Calculations on K$_{2}$LaUTe$_{4}$ (space group No. 10) with r2SCAN+rVV10 yield a field gradient Vzz (La) of 1.61 ×10²¹ V/m², a field gradient's asymmetry (La) of 0.15, a quadrupole coupling size (La) of 8.00 MHz and a highest NQR line (La) of 1.71 MHz.